{"compound": "orthorhombic Bi5La3O8I4Cl4", "space_group": "Pmm2", "method": "DD-RSH-CAM with spin-orbit coupling", "calculated band gap [eV]": 2.43}
{"compound": "monoclinic GdBa35Ge16O4", "space_group": "Pm", "method": "r²SCANh", "calculated band gap [eV]": 0.30}
{"compound": "Zn4TcN5", "space_group": "I-4", "method": "HSE06", "calculated band gap [eV]": 1.97}
{"compound": "monoclinic CuAlO3H2", "space_group": "P21", "method": "r²SCAN+D4", "calculated band gap [eV]": 2.07}
{"compound": "tetragonal CoZnSe2", "space_group": "I-42d", "method": "HSE06", "calculated band gap [eV]": 3.00}
{"compound": "monoclinic PtCa8Ge15O40", "space_group": "Pm", "method": "r²SCANh", "calculated band gap [eV]": 2.74}
{"compound": "tetragonal Ga6VTi", "space_group": "P4/mmm", "method": "HSE06", "calculated band gap [eV]": 0.00}
{"compound": "monoclinic Sn4Al2Zr8NaN4", "space_group": "Pm", "method": "r2SCAN", "calculated band gap [eV]": 0.00}
{"compound": "trigonal MgB16N16", "space_group": "P3m1", "method": "DD-r²SCANH", "calculated band gap [eV]": 2.62}
{"compound": "triclinic Sc12Sr5TeSe24", "space_group": "P-1", "method": "HSEsol", "calculated band gap [eV]": 1.12}
{"compound": "tetragonal CdCuLiSiSe4", "space_group": "I-4", "method": "HSE06", "calculated band gap [eV]": 2.45}
{"compound": "orthorhombic ScOI (scandium oxyiodide)", "space_group": "Pmmn", "method": "HSE06", "calculated band gap [eV]": 3.14}
{"compound": "cubic AlCa7", "space_group": "Fm-3m", "method": "r2SCAN", "calculated band gap [eV]": 0.00}
{"compound": "NaBaBiWO6", "space_group": "P21/m", "method": "r2SCAN", "calculated band gap [eV]": 3.14}
{"compound": "Ca4Fe14O25", "space_group": "R32", "method": "r²SCANh", "calculated band gap [eV]": 1.92}
{"compound": "Pb4HfTi3O12", "space_group": "R3m", "method": "HSE06", "calculated band gap [eV]": 3.83}
{"compound": "LiTlSiO4", "space_group": "Pnma", "method": "HSE06", "calculated band gap [eV]": 3.08}
{"compound": "Ba3BiO5", "space_group": "P-1", "method": "HSE06", "calculated band gap [eV]": 1.52}
{"compound": "trigonal Th2Y7C3N3F6", "space_group": "P3m1", "method": "r2SCAN", "calculated band gap [eV]": 0.00}
{"compound": "rhombohedral HfBi12O20", "space_group": "R3", "method": "r2SCAN", "calculated band gap [eV]": 2.83}
{"compound": "CsKAgSeBr", "space_group": "Cmc21", "method": "DD-RSH-CAM with spin-orbit coupling", "calculated band gap [eV]": 2.47}
{"compound": "monoclinic AgBO2 (silver metaborate)", "space_group": "Cc", "method": "r²SCANh", "calculated band gap [eV]": 2.45}
{"compound": "monoclinic GaZnNi20V6", "space_group": "P21/m", "method": "r2SCAN", "calculated band gap [eV]": 0.00}
{"compound": "monoclinic MoTe2O7", "space_group": "P21/c", "method": "r2SCAN", "calculated band gap [eV]": 2.67}
{"compound": "tetragonal NbTaBa2O5N", "space_group": "P4/nmm", "method": "r2SCAN", "calculated band gap [eV]": 0.00}
{"compound": "orthorhombic Cr4FeZnO8", "space_group": "F222", "method": "r²SCAN+U", "calculated band gap [eV]": 2.23}
{"compound": "TlGeCl3", "space_group": "Pna21", "method": "HSE06", "calculated band gap [eV]": 3.48}
{"compound": "orthorhombic Al8Ca3Na2Te16", "space_group": "P222", "method": "r2SCAN", "calculated band gap [eV]": 1.79}
{"compound": "orthorhombic Pd3AgO6", "space_group": "Cmmm", "method": "r2SCAN", "calculated band gap [eV]": 0.00}
{"compound": "orthorhombic WBe3N4", "space_group": "Pmn21", "method": "HSE06", "calculated band gap [eV]": 4.16}
{"compound": "orthorhombic PdBaS", "space_group": "Cmcm", "method": "HSE06", "calculated band gap [eV]": 0.78}
{"compound": "cubic Y4N3F3", "space_group": "I213", "method": "HSE06", "calculated band gap [eV]": 3.22}